Calculated properties

Crystal	Case	Method	Remark	Result
Rh_5 cluster on uncovered β-Si3N4(0001)	most stable 3D or vertical isomer	r²SCAN+rVV10	the surface is metastable, as it has a lower form	minimum Rh-Rh interatomic distance in the cluster 2.38 Å; nearest-neighbour distance to surface N 1.97 Å; cluster charge by Bader (QTAIM) partitioning -0.45 e; net Hirshfeld spin moment of the cluster 0.6 μB; cluster/support interaction energy with the isolated cluster kept at its adsorbed geometry (positive for attraction) 16.48 eV
Rh_4 cluster on the clean AlN(10-10) surface	most stable 3D or vertical isomer	r²SCAN+rVV10	-	minimum Rh-Rh interatomic distance in the cluster 2.38 Å; nearest-neighbour distance to surface N 2.13 Å; cluster charge by Bader (QTAIM) partitioning -0.58 e; net Hirshfeld spin moment of the cluster 3.9 μB; cluster/support interaction energy with the isolated cluster kept at its adsorbed geometry (positive for attraction) 7.17 eV
Rh_5 cluster on the clean RuAl(110) surface	most stable 3D or vertical isomer	PBEsol	-	minimum Rh-Rh interatomic distance in the cluster 2.56 Å; nearest-neighbour distance to surface Al 2.40 Å; cluster charge by Bader (QTAIM) partitioning -1.63 e; net Hirshfeld spin moment of the cluster 0.0 μB; cluster/support interaction energy with the isolated cluster kept at its adsorbed geometry (positive for attraction) 12.79 eV
a 6-atom Rh cluster on bare α-MoO3(010)	lowest heaped or upright form	r²SCAN+rVV10	an atom lies within the surface	minimum Rh-Rh interatomic distance in the cluster 2.43 Å; nearest-neighbour distance to surface O 1.98 Å; cluster charge by Bader (QTAIM) partitioning 3.09 e; net Hirshfeld spin moment of the cluster 0.9 μB; cluster/support interaction energy with the isolated cluster kept at its adsorbed geometry (positive for attraction) 10.19 eV
Rh cluster with 5 atoms on Pt(111)	most stable 3D or vertical isomer	r²SCAN+rVV10	-	minimum Rh-Rh interatomic distance in the cluster 2.54 Å; nearest-neighbour distance to surface Pt 2.55 Å; cluster charge by Bader (QTAIM) partitioning 0.77 e; net Hirshfeld spin moment of the cluster 7.2 μB; cluster/support interaction energy with the isolated cluster kept at its adsorbed geometry (positive for attraction) 10.97 eV
Rh_3/ML-MoS2 (ML = monolayer)	most stable 3D or vertical isomer	r²SCAN+rVV10	-	minimum Rh-Rh interatomic distance in the cluster 2.50 Å; nearest-neighbour distance to surface S 2.15 Å; cluster charge by Bader (QTAIM) partitioning 0.41 e; net Hirshfeld spin moment of the cluster 2.6 μB; cluster/support interaction energy with the isolated cluster kept at its adsorbed geometry (positive for attraction) 4.60 eV
Rh cluster with 6 atoms on W(110)	lowest-energy structure lying parallel to the surface	r²SCAN+rVV10	-	minimum Rh-Rh interatomic distance in the cluster 2.78 Å; nearest-neighbour distance to surface W 2.43 Å; cluster charge by Bader (QTAIM) partitioning -3.76 e; net Hirshfeld spin moment of the cluster 0.0 μB; cluster/support interaction energy with the isolated cluster kept at its adsorbed geometry (positive for attraction) 31.81 eV
clean W-terminated WC(0001) surface with an adsorbed Rh_6 cluster	lowest-energy structure lying parallel to the surface	r²SCAN+rVV10	-	minimum Rh-Rh interatomic distance in the cluster 2.72 Å; nearest-neighbour distance to surface W 2.51 Å; cluster charge by Bader (QTAIM) partitioning -3.17 e; net Hirshfeld spin moment of the cluster 0.0 μB; cluster/support interaction energy with the isolated cluster kept at its adsorbed geometry (positive for attraction) 24.93 eV
adsorbed rhodium cluster of 3 atoms on graphene	lowest-energy structure lying parallel to the surface	r²SCAN+rVV10	-	minimum Rh-Rh interatomic distance in the cluster 2.58 Å; nearest-neighbour distance to surface C 2.11 Å; cluster charge by Bader (QTAIM) partitioning 0.49 e; net Hirshfeld spin moment of the cluster 2.7 μB; cluster/support interaction energy with the isolated cluster kept at its adsorbed geometry (positive for attraction) 2.29 eV
Rh_4/ML-MoTe2 (ML = monolayer)	lowest-energy structure lying parallel to the surface	r²SCAN+rVV10	the flat form isn't level	minimum Rh-Rh interatomic distance in the cluster 2.41 Å; nearest-neighbour distance to surface Te 2.49 Å; cluster charge by Bader (QTAIM) partitioning -0.81 e; net Hirshfeld spin moment of the cluster 0.1 μB; cluster/support interaction energy with the isolated cluster kept at its adsorbed geometry (positive for attraction) 7.81 eV
Rh_5 cluster on fluorinated α-Al2O3(0001) (15.3 bridging F/nm²)	most stable 3D or vertical isomer	r²SCAN+rVV10	-	minimum Rh-Rh interatomic distance in the cluster 2.34 Å; nearest-neighbour distance to surface F 2.54 Å; cluster charge by Bader (QTAIM) partitioning 0.07 e; net Hirshfeld spin moment of the cluster 4.9 μB; cluster/support interaction energy with the isolated cluster kept at its adsorbed geometry (positive for attraction) 0.65 eV
a 5-atom Rh cluster on TiN(111), with a full layer of O in the places of the next N	lowest heaped or upright form	r²SCAN+rVV10	an idealized termination	minimum Rh-Rh interatomic distance in the cluster 2.43 Å; nearest-neighbour distance to surface O 2.09 Å; cluster charge by Bader (QTAIM) partitioning 0.93 e; net Hirshfeld spin moment of the cluster 1.2 μB; cluster/support interaction energy with the isolated cluster kept at its adsorbed geometry (positive for attraction) 4.22 eV
a 6-atom Rh cluster on bare GaN(10-10)	lowest flat-lying form	r²SCAN+rVV10	the flat form isn't level	minimum Rh-Rh interatomic distance in the cluster 2.38 Å; nearest-neighbour distance to surface N 1.96 Å; cluster charge by Bader (QTAIM) partitioning 0.10 e; net Hirshfeld spin moment of the cluster 3.8 μB; cluster/support interaction energy with the isolated cluster kept at its adsorbed geometry (positive for attraction) 11.22 eV
Rh_4 cluster on the clean TiC(100) surface	most stable 3D or vertical isomer	r²SCAN+rVV10	-	minimum Rh-Rh interatomic distance in the cluster 2.46 Å; nearest-neighbour distance to surface C 1.91 Å; cluster charge by Bader (QTAIM) partitioning -0.54 e; net Hirshfeld spin moment of the cluster 3.9 μB; cluster/support interaction energy with the isolated cluster kept at its adsorbed geometry (positive for attraction) 9.05 eV
a 3-atom Rh cluster on α-cristobalite SiO2(101) with 2.4 OSiMe3 and 2.4 OH per nm²	lowest heaped or upright form	r²SCAN+rVV10	an atom lies within the surface	minimum Rh-Rh interatomic distance in the cluster 2.34 Å; nearest-neighbour distance to surface H 2.10 Å; cluster charge by Bader (QTAIM) partitioning 0.09 e; net Hirshfeld spin moment of the cluster 3.0 μB; cluster/support interaction energy with the isolated cluster kept at its adsorbed geometry (positive for attraction) 2.07 eV
3-atom rhodium cluster supported on the bare (10-10) surface of wurtzite ZnO	lowest-energy structure lying parallel to the surface	r²SCAN+rVV10	-	minimum Rh-Rh interatomic distance in the cluster 2.41 Å; nearest-neighbour distance to surface O 2.08 Å; cluster charge by Bader (QTAIM) partitioning 0.30 e; net Hirshfeld spin moment of the cluster 4.9 μB; cluster/support interaction energy with the isolated cluster kept at its adsorbed geometry (positive for attraction) 4.90 eV